Calculated properties

With DFT (PBEsol), we obtain for monoclinic Ga3PNSb [Cm, #8] (remark: doubtful: the cell and its end members may not have kept one structure) an energy of mixing from Ga3P2Sb and Ga3N2Sb in the Cm structure of 149.5 meV/atom.